Simulation summary

gaseous ScCl3(thf)⁺, doublet, cation of: trichloro(tetrahydrofuran)scandium / ωB97X-D3(BJ) / Hirshfeld atomic charge of Sc: 0.65 e / Hirshfeld q_min(Cl): -0.16 e / highest net charge on an individual chlorine atom from Hirshfeld population analysis: 0.02 e / net Hirshfeld charge of the tetrahydrofuran ligand: 0.47 e / net Hirshfeld spin population at the Sc site: 0.01 / minimum Cl atomic spin population (Hirshfeld): 0.00
aqueous equilibrium [HfF3(OH)(H2O)2] + HF + H2O ⇌ [HfF4(H2O)4] / ωB97M-V/SMD//B3LYP-D4 with 12 explicit outer waters plus a DLPNO-CCSD(T) correction found without them (remark: not checked against measurements, and ωB97M-V/SMD's mean absolute error on binding constants is 2.5 log units) / log K at 25 °C: 4.0
α-Al2O3, complex formed by Hf substituting for Al and Ge substituting for Al, charge -1, spin 1/2, about C3 symmetry, nucleus: Al with 6 O at 1.85 to 1.98 Å, 4.73 Å from the atom with the most spin, mean of 3 alike / r²SCAN on HSE06 geometries (remark: the isotropic part lacks core polarization) / isotropic hyperfine parameter a for ²⁷Al: 5.27 MHz / ²⁷Al anisotropic hyperfine constant b (A∥ = a + 2b): 0.36 MHz
SiCl3CH3(a) → SiCl2CH3(a) + Cl(a) on the Si-terminated (110) face of Mo5Si3 / r²SCAN+rVV10//rev-vdW-DF2 (remark: not checked against measurements) / ΔrE for separately adsorbed species: -1.32 eV